DFT results

Compound	Symmetry	System	Method	Remark	Result	measured
YSO	#8	-	MACE-MPA-0 (machine-learned potential)	-	min. optical phonon freq. at Γ (imag. as negative) 89.35 cm⁻¹	-
AgZn₅	#189	-	HSE12s	-	min. optical phonon freq. at Γ (imag. as negative) 96.27 cm⁻¹	-
AgPS3	Immm	-	PBEsol	doubtful: it relaxed to a cell whose proportions differ from the given one's by over 8%	min. optical phonon freq. at Γ (imag. as negative) -120.7 cm⁻¹; orientationally averaged electronic relative permittivity εr,∞ 6.036; strong optical absorption onset E_onset at 10 μm⁻¹ 2.294 eV; reflectance (589 nm) 24.54 %; n at 589 nm 2.924; k (589 nm) 0.322	-
Rh₂PbAs	#26	-	PBEsol	-	min. optical phonon freq. at Γ (imag. as negative) 66.15 cm⁻¹	-
V₇Zn	#139	-	PET-OMat-S (machine-learned potential)	-	min. optical phonon freq. at Γ (imag. as negative) 120.0 cm⁻¹	-
AlAs	-	biaxially strained by -3% in the (001) plane	PBEsol	-	min. optical phonon freq. at Γ (imag. as negative) 362.2 cm⁻¹; orientationally averaged electronic relative permittivity εr,∞ 9.470; mean long-wavelength refractive index 3.077; birefringence Δn (ne − no) 0.057	unstrained AlAs (F-43m): electronic permittivity 8.16 (300 K); unstrained AlAs (sphalerite, F-43m): refractive index 3.2 (at 540 nm)
VFe₂	#227	-	MACE-MPA-0 (machine-learned potential)	-	min. optical phonon freq. at Γ (imag. as negative) 81.96 cm⁻¹	-
TiMoNiAl₅	#3	-	PET-OMat-S (machine-learned potential)	-	min. optical phonon freq. at Γ (imag. as negative) 101.5 cm⁻¹	-
Co₃Ni₃Cu	#8	-	MACE-MPA-0 (machine-learned potential)	-	min. optical phonon freq. at Γ (imag. as negative) 128.9 cm⁻¹	-
In2GaAl5N8	Cm	-	PBEsol	-	min. optical phonon freq. at Γ (imag. as negative) 89.48 cm⁻¹; orientationally averaged electronic relative permittivity εr,∞ 5.463; mean long-wavelength refractive index 2.337	-
CaGaNO	#29	-	MACE-MPA-0 (machine-learned potential)	-	min. optical phonon freq. at Γ (imag. as negative) 92.96 cm⁻¹	-
Ag4Pt4Bi	I4/mmm	-	PET-OMat-S (machine-learned potential)	-	min. optical phonon freq. at Γ (imag. as negative) 65.80 cm⁻¹	-
LiNi₅	#189	-	MACE-MPA-0 (machine-learned potential)	-	min. optical phonon freq. at Γ (imag. as negative) 132.7 cm⁻¹	-
C₅FeO₅	#15	1.5 GPa	r²SCAN+D3(BJ)	-	min. optical phonon freq. at Γ (imag. as negative) 45.01 cm⁻¹	-
KPtH₃	#194	-	HISS	-	min. optical phonon freq. at Γ (imag. as negative) -937.7 cm⁻¹	-
C₃H₃N₃S₃	#2	-	r²SCAN+D3(BJ)	-	min. optical phonon freq. at Γ (imag. as negative) 23.09 cm⁻¹	-
K₂CP₂	#12	-	MACE-MPA-0 (machine-learned potential)	-	min. optical phonon freq. at Γ (imag. as negative) 17.17 cm⁻¹	-
K₂CaBr₄	#139	-	PBEsol	-	min. optical phonon freq. at Γ (imag. as negative) -35.67 cm⁻¹; orientationally averaged electronic relative permittivity εr,∞ 2.769; mean long-wavelength refractive index 1.664; birefringence Δn (ne − no) -0.005	-
YB₂C	#51	-	PET-OMat-S (machine-learned potential)	-	min. optical phonon freq. at Γ (imag. as negative) 159.5 cm⁻¹	-
PdV₇Ge₄	#164	-	MACE-MPA-0 (machine-learned potential)	-	min. optical phonon freq. at Γ (imag. as negative) 43.03 cm⁻¹	-
Sc₂TaCo₂	#65	-	MACE-MPA-0 (machine-learned potential)	-	min. optical phonon freq. at Γ (imag. as negative) 36.82 cm⁻¹	-
Pd₂Ir₃Ni₂	#160	-	SevenNet-0 (machine-learned potential)	-	min. optical phonon freq. at Γ (imag. as negative) 33.12 cm⁻¹	-
In₃Al₂As₅	#12	-	PET-OMat-S (machine-learned potential)	-	min. optical phonon freq. at Γ (imag. as negative) 38.46 cm⁻¹	-
Cu₃PSe₄	#121	-	vdW-DF	-	min. optical phonon freq. at Γ (imag. as negative) 36.27 cm⁻¹	-
Mo₂Cr₃	#139	-	SevenNet-0 (machine-learned potential)	-	min. optical phonon freq. at Γ (imag. as negative) 61.99 cm⁻¹	-
Y₆ScGaN₈	#10	-	MACE-MPA-0 (machine-learned potential)	-	min. optical phonon freq. at Γ (imag. as negative) -99.99 cm⁻¹	-
LiAgAl₂Se₄	#121	-	PET-MAD-S 1.6 (machine-learned potential)	-	min. optical phonon freq. at Γ (imag. as negative) 59.98 cm⁻¹	-
Lu3O4Br	P4/mmm	-	PET-MAD-S 1.6 (machine-learned potential)	-	min. optical phonon freq. at Γ (imag. as negative) -35.20 cm⁻¹	-
Mn₃AgAl₄	#47	-	PET-OMat-S (machine-learned potential)	-	min. optical phonon freq. at Γ (imag. as negative) -81.16 cm⁻¹	-
Cs₂Pb₂STe₂	#12	-	MACE-MPA-0+D3(BJ) (machine-learned potential)	-	min. optical phonon freq. at Γ (imag. as negative) 10.62 cm⁻¹	-
GeSi₅	#164	-	Tersoff (force field)	-	min. optical phonon freq. at Γ (imag. as negative) 63.91 cm⁻¹	-
TaW₂C	#65	-	PET-OMat-S (machine-learned potential)	-	min. optical phonon freq. at Γ (imag. as negative) 66.30 cm⁻¹	-